Computed values

Crystal & Method & Remark & Thermochemical onset at 0 K [eV] \\
\hline
gas-phase dissociative ionization e⁻ + SnCl2(PMe3) → SnCl2 + PMe3⁺ + 2 e⁻ & PBE0-D3(BJ)//ωB97X-D3(BJ) & not checked against measurements & 8.79 \\